Calculated properties

| Crystal | Symmetry | Theory | HSE06 rms displacement of Ge along one axis at 298 K [angstrom] | Average vibrational frequency of Ge (HSE06) [cm-1] |
|---|---|---|---|---|
| Ge3P4 | P-43m | harmonic phonons in HSE06 (as a correction to r²SCAN's) | 0.0842 | 192 |